Simulation summary

Crystal & Symmetry & Functional & Energy of mixing from PtGaGe and PtAlGe in the F-43m structure [meV/atom] \\
\hline
ordered PtAl$_{0.5}$Ga$_{0.5}$Ge & P-4m2, No. 115 & AM05 & -0.758 \\